Calculated properties

formula & space group & experimental value & theory & ΔE_f [eV per atom] \\
\hline
Nb2FeRuAs2 & Pm, monoclinic & - & r²SCAN & -0.51 \\
La5NiTe2 & Pbam, orthorhombic & - & r2SCAN+rVV10 & -0.98 \\
MgHf3Pt2 & Pmc21, orthorhombic & - & r²SCAN & -0.82 \\
Sc5Co2Ir & I4/mcm, tetragonal & - & r²SCAN & -0.43 \\
PbHgMn2Cl8 & P2/m, monoclinic & - & r2SCAN+U+rVV10 & -1.30 \\
BaSrAg & Pbca, orthorhombic & - & r²SCAN & -0.17 \\
Cs2Li2CeS4 & C2/m, monoclinic & - & r2SCAN+rVV10 & -1.75 \\
CaZn2Sn2 & C2/m, monoclinic & - & r²SCAN & -0.31 \\
ordered CoGe0.5Si0.5 & P21, monoclinic & - & r²SCAN & -0.22 \\
LaAg8Te6 & R-3, rhombohedral & - & r2SCAN+rVV10 & -0.35 \\
CoSnF6 & R-3, rhombohedral & - & r2SCAN+U & -2.61 \\
Na4HgTl3 & P-4m2, tetragonal & - & r²SCAN & -0.20 \\
Au4SnSb & P1, triclinic & - & r²SCAN & -0.01 \\
CuInHfSe4 & Imma & - & r²SCAN & -0.93 \\
Fe3Au4 & I4/mmm, tetragonal & - & r²SCAN & 0.06 \\
CsNiCoCl6 & P312, trigonal & - & r2SCAN+U+rVV10 & -1.16 \\
SrAu3Al3 & Pmmn, orthorhombic & - & r²SCAN & -0.64 \\
LaPtZn & P-62m & - & r²SCAN & -0.96 \\
Hf2NiIr3Si4 & P-4m2, tetragonal & - & r²SCAN & -0.87 \\
Li2TlSbBr6 & R-3, rhombohedral & - & r2SCAN+rVV10 & -1.13 \\
KNO2 & Cm & formation enthalpy -370.2 kJ/mol (monoclinic, 298 K) & r²SCAN & -0.98 \\
Ba4CoI2O12 & R-3m, rhombohedral & - & r²SCAN & -1.81 \\
Fr2KMnF6 & I4/mmm & - & r2SCAN+U & -2.99 \\
Hf2Pt2In & P4/mbm & - & r²SCAN & -1.02 \\